Computed values

According to PBEsol, CsLiZnS$_{2}$ (C2/c) has an energy of formation of -1.14 eV per atom.

According to OFR2, NbPt$_{3}$ (P6$_{3}$/mmc) (remark: doubtful: it includes the strain energy of another functional's geometry) has an energy of formation of -0.67 eV per atom.

According to HSE06, CaNiC2 (Amm2) has an energy of formation of -0.22 eV per atom.

At the MACE-MPA-0 (machine-learned potential) level, Pb$_{4}$S$_{2}$SeTe (I$\bar{4}$2m) shows an energy of formation of -0.35 eV per atom.

At the TPSS level, TiGeSi (Imm2) shows an energy of formation of -0.39 eV per atom.

At the r2SCAN+rVV10 level, Ta$_{2}$MoRh (P4/mmm) shows an energy of formation of -0.36 eV per atom.

According to vdW-DF-C09, V$_{4}$PdSi$_{5}$ (P4/mmm) (remark: doubtful: it includes the strain energy of another functional's geometry) has an energy of formation of -0.25 eV per atom.

According to HSE06, Sc$_{3}$Ni$_{6}$ZnIn$_{2}$ (Immm) has an energy of formation of -0.47 eV per atom.

According to PET-MAD-S 1.6 (machine-learned potential), Pt3Cu (P63/mmc) has an energy of formation of -0.08 eV per atom.

According to r2SCAN, Pb$_{4}$O$_{2}$F$_{2}$IBr (Cmm2) has an energy of formation of -1.68 eV per atom.

At the SCAN level, CaCu$_{2}$O$_{3}$ (Pmmn) (remark: doubtful: it includes the strain energy of another functional's geometry) shows an energy of formation of -1.60 eV per atom.

At the HSE06 level, LaCo2Ga (R-3m) shows an energy of formation of -0.32 eV per atom.

At the r2SCAN level, MgCd$_{2}$ZnS$_{3}$O (Pm) shows an energy of formation of -1.18 eV per atom.

According to HSE06, Ta$_{2}$NbC$_{3}$ (P4/nmm) has an energy of formation of -0.72 eV per atom.

According to SevenNet-l3i5 (machine-learned potential), CsBaCO3F (P-6m2) has an energy of formation of -2.43 eV per atom.

According to PET-OMat-S (machine-learned potential), Pt$_{3}$STe$_{5}$ (R3) (remark: doubtful: it includes the strain energy of another functional's geometry) has an energy of formation of -0.37 eV per atom.

At the PET-MAD-S 1.6 (machine-learned potential) level, Ba2AgCu (P4/mmm) shows an energy of formation of -0.08 eV per atom.

At the r2SCAN+D3(BJ) level, HfSn3S4Se4 (P3m1) shows an energy of formation of -0.77 eV per atom.

According to PBEsol, Be$_{2}$Si$_{2}$BiSb$_{3}$ (C2) has an energy of formation of 0.15 eV per atom.

At the PET-OMAD-S (machine-learned potential) level, KMgAs (P4/nmm) shows an energy of formation of -0.69 eV per atom.

According to PBEsol, Ti$_{2}$V$_{2}$GeSi (P4mm) has an energy of formation of -0.68 eV per atom.

According to PBEsol, Li$_{2}$LaBiSe$_{3}$S (Pm) has an energy of formation of -1.25 eV per atom.

According to PBEsol, Rb$_{3}$KH$_{4}$ (Cmmm) has an energy of formation of -0.19 eV per atom.

According to PBEsol, Mg$_{3}$CdO$_{4}$ (Cmmm) has an energy of formation of -2.29 eV per atom.